| crystal | case | theory | remark | result |
|---|---|---|---|---|
| SiCl₄ adsorbed on α-cristobalite SiO₂(101) with 4.9 Si-CH₃ per nm² | intact molecule, surface coverage 0.61 nm^-2 | r²SCAN+rVV10 | not checked against measurements | electronic adsorption energy ΔE_ads, exothermic negative -0.29 eV |
| low-density a-InGaZnO₄ model with ρ = 5.24 g·cm⁻³ | H atom (neighbours Zn at 1.74 Å (which has 3 O), In at 1.94 Å (3 O); nearest O at 3.05 and 3.08 Å) at an O vacancy holding one H (charge 0; as H on metal; the missing O was bonded to 2 In and 2 Zn; nearest metals In at 1.8 Å, In at 2.2 Å, Zn at 2.3 Å, Zn at 2.5 Å and Ga at 4.0 Å) | r2SCAN | a learned potential made the glass; this form is never the stable one in HSE06 | site-projected s spin magnetisation (PAW sphere) 0.038 electrons |